Calculated properties

According to RPBE, rocksalt hafnium carbide (Fm-3m, no. 225) has a density of states within about 0.4 eV of the Fermi level of 0.137 states/eV per atom.
According to GGA-PBEsol, monoclinic MoTiHf2Si8 (P2, no. 3) has a density of states within about 0.4 eV of the Fermi level of 0.330 states/eV per atom.
At the r²SCAN level, cubic Ta4NaRbO12 (F-43m, no. 216) shows a density of states within about 0.4 eV of the Fermi level of 0.539 states/eV per atom.
According to DFT-LDA, Ni2Al5 (I4/mmm) has a density of states within about 0.4 eV of the Fermi level of 0.344 states/eV per atom.
At the DFT-LDA level, monoclinic AlGaNP (Pm, no. 6) shows a density of states within about 0.4 eV of the Fermi level of 0.071 states/eV per atom.
At the GGA-PBEsol level, cubic SnHgPt (F-43m, no. 216) shows a density of states within about 0.4 eV of the Fermi level of 0.428 states/eV per atom.
According to vdW-DF, La substituting for Sr in Sr2ZnBi2 (Ibam) (25% La) (remark: doubtful) has a density of states within about 0.4 eV of the Fermi level of 0.292 states/eV per atom.
According to r²SCAN, rhombohedral NiFe2CrTi4 (R3m, no. 160) has a density of states within about 0.4 eV of the Fermi level of 0.723 states/eV per atom.